First-principles data

[HSE06] oxygen vacancy with 2 incorporated chlorine atoms near the interface of amorphous SiO2 on amorphous InGaZnO4, 0.8 Å from interface 1 on the amorphous InGaZnO4 side (remark: one site in one model; a metastable level; includes a wider rearrangement of the stack; this method missed its lab check): transition level above valence band of amorphous InGaZnO4 (+1/0) = 1.12 eV
[ωB97X-D3(BJ)] gaseous CdCl, name: cadmium monochloride: Cd-Cl distance = 2.351 Å
[B2GP-PLYP-D3(BJ)//ωB97X-D3(BJ)] the gas-phase dissociative electron attachment e⁻ + AsH2(CF3) → AsH(CF3) + H⁻ (remark: not checked against measurements): thermochemical threshold energy at 0 K = 2.54 eV
[r2SCAN+rVV10] rs-AlN doped with 8.33 cation% Ca and 8.33 anion% O, σ = 0, single SQS configuration, Al44Ca4N44O4: effective coordination number of Al = 5.8, mean bond length of Al = 2.027 Å, effective coordination number of Ca = 6.0, mean bond length of Ca = 2.232 Å, effective coordination number of N = 5.8, mean bond length of N = 2.036 Å
[binary-encounter-Bethe (BEB) theory on Hartree-Fock orbitals with an ωB97M-V threshold] gaseous SnPhCl3, name: trichloro(phenyl)tin (remark: not checked against measurements): total electron-impact ionization cross section at 10 eV = 0.0305 Å², total electron-impact ionization cross section at 12 eV = 0.626 Å², total electron-impact ionization cross section at 15 eV = 2.92 Å², total electron-impact ionization cross section at 20 eV = 8.30 Å², total electron-impact ionization cross section at 30 eV = 16.0 Å², total electron-impact ionization cross section at 50 eV = 22.4 Å²
[CCSD(T)//ωB97X-D3(BJ)] gas-phase oxidative-addition pathway from W(CO)5 + SiH4 to WH(SiH3)(CO)5 (remark: the same calculation in ωB97M-V missed its lab check on transition metals' reaction enthalpies; the bond is only partly broken in the product): reaction enthalpy at 298 K = -94.4 kJ/mol
[r²SCAN] InGaZnO4 (space group P2/m), W on Ga's site, with its cations ordered, in its lowest form at each charge (remark: not checked against measurements): lowest principal value of the elastic dipole (positive if it expands the crystal) (charge +3, Fermi level at the valence band top) = 9.2 eV, middle principal value of the elastic dipole (positive if it expands the crystal) (charge +3, Fermi level at the valence band top) = 14.0 eV, highest principal value of the elastic dipole (positive if it expands the crystal) (charge +3, Fermi level at the valence band top) = 26.6 eV
[rev-vdW-DF2] elementary step chain-C6* → CCCC* + C2* over Rh(111), chain-C6: a chain of bare carbon atoms: C-C distance in the transition state (breaking bond) = 2.00 Å, magnitude of the transition state's imaginary frequency (rigid slab) = 316 cm-1, net Bader charge on the adsorbate in the transition state = -1.35 e, zero-point correction to the forward barrier = -0.06 eV
[r²SCAN] InN (space group P63mc), Na_i at the I1 fault lying in the (0001) plane, q = +1 (remark: not checked against measurements): segregation energy (on the lowest site in the fault, negative if bound, from the side of the polar fault on which the guest's energy is lower) = 0.288 eV, segregation energy (on the lowest site near the fault, negative if bound, from the side of the polar fault on which the guest's energy is lower) = -0.002 eV
[RPBE ΔSCF on r2SCAN+rVV10 geometries] Mo(110) with one threefold-site O atom per two top-layer Mo atoms (2×1 periodicity), C atom (in C6H16NSi; bonded to H, N and 2 C; one of 2 alike) of reacted SiH3(NiPr2) (split into C6H16NSi (on O) and H (on Mo)), surface coverage 0.89 nm⁻² (remark: its lab check passed, but had no case like this; other products may be lower; the hole is probably overscreened in this small cell): core-level C 1s binding energy (from the Fermi level, calibrated to one measured line) = 285.92 eV
[ωB97M-V//r2SCAN+rVV10] W(NtBu)2(NMe2)2 adsorbed on hydroxylated α-Al2O3(0001), with 15.3 bridging OH per nm², molecular adsorption, coverage 0.73 nm⁻² (remark: not checked against measurements): adsorption energy (negative if bound) = -1.18 eV
[ωB97M-V//r2SCAN+rVV10] clean CaO(100), reaction Ca(acac)2* + 2 H* (on O) → Ca vacancy holding 2 H + Ca(acac)2(g) at a top Ca atom (originally bonded to 5 O), 1.37 nm² surface cell (remark: not checked against measurements): desorption energy of the etch product = 3.97 eV
[HSE06//r2SCAN+rVV10] initially bare α-quartz SiO2(0001), closed by siloxane bridges, after adsorbing 3.5 HBr per nm², reaction HBr(g) → HBr(surface, split or whole), 1.44 nm² cell (remark: not checked against measurements; a rebuilt layer, which a real surface needn't reach): mean reaction energy (from zero up to this coverage) = -0.45 eV, mean reaction energy (from 2.8 per nm² up to this coverage) = -0.44 eV
[r2SCAN-D4//ωB97X-D3(BJ)] gas-phase dissociative ionization e⁻ + SiCl(OMe)2 → SiCl(OMe) + OCH3⁺ (rearranged) + 2 e⁻ (remark: not checked against measurements): thermochemical threshold energy at 0 K = 10.38 eV
[PBE0-D3(BJ)//ωB97X-D3(BJ)] gas-phase EI fragmentation SnHCl3 + e⁻ → [SnHCl2]⁺ + Cl + 2e⁻ (remark: not checked against measurements): thermochemical threshold energy at 0 K = 11.92 eV
[ωB97X-D3(BJ)] gaseous AsMe2⁺, singlet, cation of: dimethylarsenic: As-C distance (center to ligand) = 1.901 Å, C-As-C angle = 100 degrees
[r2SCAN+rVV10] silicon (110) surface, fully hydrogen-terminated with one H per top Si atom, after adsorbing 4.8 H per nm², 1.25 nm² surface cell (remark: a rebuilt layer, which a real surface needn't reach; this method missed its lab check on level shifts): highest occupied level of the slab's upper half (relative to vacuum) = -4.91 eV, lowest unoccupied level of the slab's upper half (relative to vacuum) = -3.61 eV
[scalar-relativistic CCSD(T)] an isolated pair of neutral V and Br atoms, lowest electronic state found, relative to the separate atoms (remark: not checked against measurements): interaction energy (0.4 Å apart) = 2666.9 eV, interaction energy (0.45 Å apart) = 1863.2 eV, interaction energy (0.5 Å apart) = 1343.9 eV, interaction energy (0.6 Å apart) = 762.9 eV, interaction energy (0.7 Å apart) = 468.4 eV, interaction energy (0.8 Å apart) = 294.5 eV
[r2SCAN+rVV10] clean RuAl(110), O atom (bonded to Mo, and to Al and 2 Ru of the surface) of intact adsorbed MoOCl4, surface coverage 1.00 nm⁻² (remark: at best metastable, as a reacted form is lower): bond length O-Mo = 1.90 Å, bond length O-Al (to the surface) = 1.89 Å, shortest bond length O-Ru (to the surface) = 2.06 Å, longest bond length O-Ru (to the surface) = 2.41 Å, height above the adsorbate-free surface's top heavy atom = 1.3 Å
[HSE06] interstitial H in amorphous In2O3, mean over 18 sites with 3 In around the hydroxyl's O, Fermi level at the conduction band minimum, against ½H2 (remark: a learned potential made the glass; not checked against measurements): formation energy (charge +1) = -1.37 eV
[r2SCAN on r2SCAN+rVV10 geometries] low-k organosilicate glass (SiCOH) with a 1:1 CH3:Si ratio (Si22C22O33H66 supercell), reaction Si-CH3 + H2O → Si-OH + CH4 of one molecule with one Si-CH3 bond, at a typical Si–C linkage of 1.84 Å, target Si bonded to 3 O and 1 C, leaving C to 3 H and 1 Si, with Si–C–X angles of 109°, 112° and 112° (remark: not checked against measurements; the glass is a bond-switching model): energy of the molecule beside the bond before it reacts (relative to the free gas and the empty glass) = -0.14 eV
[ωB97M-V//PBE0-D3(BJ)] gaseous W(C6H6)(CO)3: ground-state spin multiplicity = 1
[B2GP-PLYP-D3(BJ)//ωB97X-D3(BJ)] F atom elimination from WF5(NCO) upon gas-phase electron capture to leave the WF4(NCO)⁻ anion (remark: not checked against measurements): thermochemical threshold energy at 0 K = 2.33 eV
[r2SCAN+rVV10] boron-doped wurtzite AlN (4.17% of cation sites), single-domain (0001) epitaxial film, +2% biaxial strain, alloy modeled by one Al46B2N48 SQS: clamped-ion piezoelectric constant e33 = -0.33 C/m², internal-strain part of the piezoelectric constant e33 = 2.23 C/m², clamped-ion elastic constant C33 = 445 GPa
[CCSD(T)//ωB97X-D3(BJ)] gas-phase dissociative ionization e⁻ + PH2(SMe) → PH(SMe) + H⁺ + 2 e⁻ (remark: not checked against measurements): thermochemical threshold energy at 0 K = 16.73 eV
[HSE06 on r2SCAN geometries] indium gallium oxide (amorphous, 1 In per 5 Ga), O atom (bonded to 3 Ga; 2.92 Å from the defect) at interstitial H (charge -1; as H on metal; nearest metals Ga at 1.7 Å, In at 2.0 Å, Ga at 3.1 Å, Ga at 3.2 Å and Ga at 3.2 Å) (remark: such values missed their lab check; a learned potential made the glass; usually not the lowest form at this charge; includes a lasting rearrangement of the glass): quadrupole coupling C_Q of ¹⁷O = 4.91 MHz
[r2SCAN+rVV10] m-ZrO2(-111) hydroxylated with 4.5 bridging OH nm⁻², inhibitor layer of butanethiol (bound by BuSH + OH* → C4H9S* + H2O), supercell area 1.33 nm², surface density 0.8 molecules per nm²: highest occupied level of the slab (relative to vacuum) = -5.80 eV, lowest unoccupied level of the slab (relative to vacuum) = -2.15 eV
[rev-vdW-DF2] bond scission in SiCl3CH3* giving CH3* and SiCl3* on C49-TiSi2(021) terminated by Si atoms (lattice constants a < c < b): C-Si distance in the transition state (breaking bond) = 2.28 Å, magnitude of the transition state's imaginary frequency (rigid slab) = 449 cm-1, net Bader charge on the adsorbate in the transition state = -0.40 e, zero-point correction to the forward barrier = -0.07 eV
[HSE06 ΔSCF on r2SCAN+rVV10 geometries] bare AlN(10-10), C atom (bonded to H, N and C; one of 2 alike) of intact adsorbed pyridine, coverage 1.08 per nm² (remark: its lab check passed, but had no case like this; less sure, as electrons probably drifted into a level that the hole pulls down): core-level C 1s binding energy (from the vacuum level of the adsorbate-free surface, calibrated to one measured line) = 291.36 eV
[transition-state theory on HSE06-D3(BJ)//r2SCAN+rVV10] clean Si(001) 2×1, reaction C2H2(g) → C2H2* (addition to dangling bonds; one C atom bonds to each site) at the two atoms of one dimer (bare Ge and bare Ge), 2.36 nm² surface cell (remark: r2SCAN+rVV10 missed its lab check on barriers): log10 of the rate constant of crossing the barrier in s⁻¹ (from the adsorbed state, 800 °C) = 10.6, log10 of the rate constant of crossing the barrier in s⁻¹ (from the adsorbed state, 1000 °C) = 10.8
[r²SCAN] Σ29 (423)[11-2] symmetric tilt grain boundary in diamond-cubic Ge (remark: from thin grains and few k-points, so it can be tenths of an eV off; a lower structure may exist; may depend on the cell's size): computed band gap = 0.23 eV
[PBE0-D3(BJ)//ωB97X-D3(BJ)] gas-phase addition pathway from WOCl4 + SiH4 to WH(SiH3O)Cl4 (remark: not checked against measurements): activation enthalpy at 298 K (from separated reactants, singlet path) = 91.2 kJ/mol